DFT results

Q: What does DFT (r2SCAN) give for Hf3Co2Au (space group P4/mmm)?
A: The formation energy is -0.41 eV/atom.

Q: What does DFT (r2SCAN) give for Cu2RhGe (space group Fmmm)?
A: The absorption of a small sphere in water (400 to 700 nm) is 15 μm²/μm³ and the absorption of a small sphere in water (700 to 1350 nm) is 6.1 μm²/μm³.

Q: What does DFT (r2SCAN) give for N3H (space group Cc)?
A: The r2SCAN gap without the coupling is 4.37 eV.

Q: What does DFT (r2SCAN) give for Fr3NdSb2O6 (space group P-3m1)?
A: The electron mass (in the ab plane) is 1.3 m_e and the electron mass (along c) is 5.3 m_e.

Task: estimate the r2SCAN+rVV10 result for Ca3La5Se8 (space group R-3m).
Answer: mean Bader basin volume (Ca) 13.9 Å³, mean Bader basin volume (La) 23.5 Å³ and mean Bader basin volume (Se) 34.6 Å³

Task: estimate the DFT (r2SCAN) result for Na3DyY2S6 (space group C2/m).
Answer: nearest neighbours (Dy–S) 2.75 Å, nearest neighbours (Y–S) 2.75 Å and nearest neighbours (Na–S) 2.91 Å

Q: What does r2SCAN with spin–orbit coupling give for C7H9BO3 (space group P21/c)?
A: The valence spin splitting is 0.00 meV, the valence spin splitting coefficient α is 0.00 eV Å, the conduction spin splitting is 0.00 meV and the conduction spin splitting coefficient α is 0.00 eV Å.

Q: What does DFT (r2SCAN) give for Yb2Cu2In (space group P4/mbm)?
A: The interband ε2 (3 eV) is 7.5 and the interband ε2 (5 eV) is 4.2.

Task: estimate the DFT (r2SCAN) result for Sr2BN2F (space group Pnma).
Answer: electron mass (along b) 0.42 m_e, electron mass (along c) 0.49 m_e and electron mass (along a) 0.53 m_e

Q: What does DFT (r2SCAN) give for Mg3Au2Zn4 (space group C2/m)?
A: The interband ε2 (0.5 eV) is 87, the interband ε2 (0.75 eV) is 40, the interband ε2 (1 eV) is 35, the interband ε2 (1.25 eV) is 30, the interband ε2 (1.5 eV) is 22 and the interband ε2 (2 eV) is 15.

Q: What does DFT (r2SCAN) give for Mn3Ge (space group Pmmn)?
A: The mean interband ε2 from 800 to 2500 nm is 28.

Task: estimate the DFT (r2SCAN) result for YRh4GaSn2 (space group R-3m).
Answer: width of hyperbolic range 0.00 eV and mean interband ε2 from 800 to 2500 nm 32

Task: estimate the DFT (r2SCAN) result for Mn2AlSi (space group Pmmm).
Answer: mean Bader basin volume (Mn) 12.9 Å³, mean Bader basin volume (Al) 9.3 Å³ and mean Bader basin volume (Si) 16.7 Å³

Task: estimate the DFT (r2SCAN) result for Ti6CN (space group P-31c).
Answer: volume 14.1 Å³/atom

Task: estimate the DFT (r2SCAN) result for SrAlSnH (space group P3m1).
Answer: nearest neighbours (Al–H) 1.72 Å, nearest neighbours (Sr–H) 2.64 Å and nearest neighbours (Al–Sn) 2.68 Å

Task: estimate the DFT (r2SCAN) result for Sc10RuPd3 (space group P63/mmc).
Answer: states at the Fermi level per eV per atom of its element (Sc 3d) 1.21, states at the Fermi level per eV per atom of its element (Ru 4d) 0.28 and states at the Fermi level per eV per atom of its element (Pd 4d) 0.086